compound  symmetry  case  functional  remark  formation energy [eV/atom]
NbSSe5Sn2  Cm, monoclinic  -  HSE06+D3(BJ)  -  -0.57
Ag6CaSr  Pmm2, orthorhombic  -  LAK  doubtful: it includes the strain energy of another functional's geometry  -0.10
Cr4Fe8AlGa3  P-43m  -  DFT-PBEsol  doubtful  -0.04
S4SbV  P2/m, monoclinic  2D sheet, thickness 1 layer  r2SCAN+rVV10  doubtful: it includes the strain energy of another functional's geometry  -0.57
Al3NiRhRu  P4mm, tetragonal  -  N12  -  -0.84
AgSSe2SrY  Cmcm, orthorhombic  -  DFT-HSE06  -  -1.75
Ca6Cl6OS2  P-31m, trigonal  -  GAM  doubtful: it includes the strain energy of another functional's geometry  -2.13
CoFe4Mn4  I4/mmm, tetragonal  -  DFT-r2SCAN  doubtful: it includes the strain energy of another functional's geometry  0.23
BiSb5SeTe8  Cm, monoclinic  2D sheet, thickness 1 layer  r2SCAN+D3(BJ)  -  -0.10
Sc2SeSi  R-3m, rhombohedral  -  PET-OMat-S (machine-learned potential)  -  -1.17
ClHLu  R-3m, rhombohedral  2D sheet, thickness 1 layer  HSE06+D3(BJ)  doubtful: it includes the strain energy of another functional's geometry  -1.54
Bi3K2Mg4Rb2Sb  I4mm, tetragonal  -  DFT-r2SCAN  -  -0.65
O10SrV4  P-1, triclinic  -  SCAN+rVV10  doubtful: it includes the strain energy of another functional's geometry  -2.85
Nb2WS5Se  Cm  -  DFT-r2SCAN  doubtful: it includes the strain energy of another functional's geometry  -1.07
Mg4Se3SnTe2  Cm, monoclinic  -  vdW-DF2  doubtful: it includes the strain energy of another functional's geometry  -1.02
In2O3Ti  Pnma, orthorhombic  -  DFT-r2SCAN  -  -2.10